## amorphous InGaZnO4 (cooled at 3 K/ps), Zn atom (bonded to 4 O; 3.60 Å from the defect) at an O vacancy holding one H (charge -1; as H on metal; the missing O was bonded to 2 Ga and 1 Zn; nearest metals Ga at 1.6 Å, Zn at 1.7 Å, Ga at 2.1 Å, Ga at 3.1 Å and Zn at 3.5 Å)
r2SCAN meta-GGA results
remark: not checked against measurements; a learned potential made the glass; it may ionize in a larger cell; metals trap two of the electrons, and in HSE06 such forms are almost never as stable as charge +1; without the cell's charged background, about 0.2 eV higher per unit of positive charge; with the core hole its sign may differ
initial-state chemical shift of the Zn 1s binding energy from its mean in the defect-free film: -0.19 eV
initial-state chemical shift of the Zn 1s XPS binding energy from the same atom's defect-free value: -0.18 eV